Computed values

Task: estimate the RPBE//rev-vdW-DF2 result for the reaction cyclo[CH2CH2CH2CH2CH2CH]* → cyclo[CH2CH2CH2CH2CHCH]* + H* on Mo/N-terminated β-Mo2N(001).
Answer: activation energy from the adsorbed reactant 0.53 eV

Q: What does RPBE//rev-vdW-DF2 give for CCO* dissociation to C2* + O* at the (211) surface of iridium?
A: The activation energy from the adsorbed reactant is 1.82 eV.

Task: estimate the rev-vdW-DF2 result for the reaction AlH2(CH3CH(CH3)O)* → AlH(CH3CH(CH3)O)* + H* on Al-terminated γ-TiAl(110) (remark: this method missed its lab check; the saddle has no imaginary mode on a rigid slab).
Answer: activation energy from the adsorbed reactant 0.03 eV and TS energy vs. gas-phase reactant -2.34 eV

Q: What does rev-vdW-DF2 give for SiCl2CH3* dissociation to CH3* + SiCl2* on NiSi2(111)-Si (remark: this method missed its lab check)?
A: The activation energy from the adsorbed reactant is 1.70 eV.

Task: estimate the optB88-vdW//rev-vdW-DF2 result for AlH(CH3)Br* → AlH(CH3)* + Br* on the Al-terminated Al3Ti(110) surface (remark: the same calculation in rev-vdW-DF2 missed its lab check; the top lies below the separated reactants or products).
Answer: activation energy from the adsorbed reactant 0.12 eV and TS energy vs. gas-phase reactant -1.69 eV

Task: estimate the rev-vdW-DF2 result for the surface reaction Cp_ad → cyclo[CCHCHCHCH]_ad + H_ad on IrAl(110) terminated by Al and Ir (remark: this method missed its lab check).
Answer: activation energy from the adsorbed reactant 0.91 eV

Q: What does r2SCAN+rVV10//rev-vdW-DF2 give for the reaction BC* → B* + C* on Si-terminated PtSi(011) (axes b < a < c) (remark: the same calculation in rev-vdW-DF2 missed its lab check; the surface itself rearranges; a much lower path may exist)?
A: The activation energy from the adsorbed reactant is 2.48 eV.

Task: estimate the rev-vdW-DF2 result for the reaction (Cp)* → CHCHCHCHCH* on Ni/Si-terminated NiSi(010) (axes b < a < c) (remark: this method missed its lab check; the barrier may be too low, as DFT didn't follow the whole path).
Answer: activation energy from the adsorbed reactant 1.22 eV

Task: estimate the rev-vdW-DF2 result for the reaction Ru(Me-amd)2(CO)2* → Ru(Me-amd)(CO)2* + Me-amd* on Ru(10-11) (Me-amd: N,N'-dimethylacetamidinate) (remark: this method missed its lab check; a lower path, on which other bonds change too, may exist).
Answer: activation energy from the adsorbed reactant 0.22 eV and TS energy vs. gas-phase reactant -5.15 eV

Task: estimate the optB88-vdW//rev-vdW-DF2 result for SiClOCH(CH3)2* decomposition to SiOCH(CH3)2* + Cl* on the Si termination of C49-TiSi2(021) in the a < c < b cell setting (remark: the same calculation in rev-vdW-DF2 missed its lab check; the surface itself rearranges; the barrier may be too low, as DFT didn't follow the whole path).
Answer: activation energy from the adsorbed reactant 0.28 eV

Q: What does optB88-vdW//rev-vdW-DF2 give for the dissociation step *CCCCC → *CCCC + *C on the Si-terminated (10-12) facet of NbSi2 (remark: the same calculation in rev-vdW-DF2 missed its lab check; the surface itself rearranges)?
A: The activation energy from the adsorbed reactant is 1.33 eV.

Q: What does r2SCAN+rVV10//rev-vdW-DF2 give for cyclo[CH2CH2CH2CH2CH2]_ads → cyclo[CH2CH2CH2CH2CH]_ads + H_ads at the molybdenum (111) surface (remark: the same calculation in rev-vdW-DF2 missed its lab check)?
A: The activation energy from the adsorbed reactant is 0.33 eV and the TS energy vs. gas-phase reactant is -0.32 eV.